DFT results

1. MgGaAlSeS2Te in No. 1, +1.6% biaxial (001) strain at constant perpendicular cell length: PBEsol (remark: without LO-TO splitting) ω_max(Γ) 423 1/cm